In4AlGaSe6, isolated sheet by PBEsol → mixing energy relative to isostructural In2GaSe3 and In2AlSe3 sheets 0.507 meV atom⁻¹